Calculated properties

Zr3NbTi2Ge4 (space group Amm2, No. 38), under biaxial strain of -0.8% in the (100) plane / PBEsol+DMFT / largest lasting moment of a d shell in the paramagnet: 0.287 μB / largest instantaneous moment of a d shell: 1.746 μB / mass enhancement of the quasiparticles: 1.154
D022 VPt3, under biaxial strain of +1.2% in the (001) plane / PBEsol+DMFT / largest lasting moment of a d shell in the paramagnet: 0.610 μB / largest instantaneous moment of a d shell: 1.955 μB / mass enhancement of the quasiparticles: 1.348
Cr2MoZn12 (space group I4/m, No. 87) / PBEsol+DMFT / largest lasting moment of a d shell in the paramagnet: 3.475 μB / largest instantaneous moment of a d shell: 3.673 μB
Mn2Au4Ni3 (space group C2/m, No. 12) / PBEsol+DMFT / largest lasting moment of a d shell in the paramagnet: 3.833 μB / largest instantaneous moment of a d shell: 3.931 μB
Tl2MnSiS4 (space group I-42m, No. 121) / PBEsol+DMFT / largest lasting moment of a d shell in the paramagnet: 4.786 μB / largest instantaneous moment of a d shell: 4.808 μB
YCo (space group Cmcm, No. 63) / PBEsol+DMFT / largest lasting moment of a d shell in the paramagnet: 0.254 μB / largest instantaneous moment of a d shell: 1.459 μB / mass enhancement of the quasiparticles: 1.415
Ba3Nb2TiO9 (space group P-3m1, No. 164), at a pressure of 20 GPa / PBEsol+DMFT / largest lasting moment of a d shell in the paramagnet: 0.185 μB / largest instantaneous moment of a d shell: 1.453 μB / mass enhancement of the quasiparticles: 1.199
Pd6CoAl2 (space group Fmmm, No. 69), under biaxial strain of +2% in the (001) plane / PBEsol+DMFT / largest lasting moment of a d shell in the paramagnet: 1.851 μB / largest instantaneous moment of a d shell: 1.959 μB